{"compound": "amorphous InGaZnO4 quenched at 3 K/ps", "system": "Ga atom (with a share of the trapped electrons; neighbours O at 1.94, 1.94 and 1.96 Å; nearest metal Zn at 2.44 Å; 1.39 Å from the defect) at an O vacancy (charge 0; the missing O was bonded to 1 Ga and 2 Zn; nearest metals Ga at 1.4 Å, Zn at 1.8 Å, Zn at 1.9 Å, Ga at 2.9 Å and Ga at 3.0 Å)", "method": "HSE06 ΔSCF on r2SCAN geometries", "remark": "not checked against measurements; a learned potential made the glass", "core-level Ga 2p binding-energy shift (relative to its element's mean in the defect-free film) [eV]": -0.63}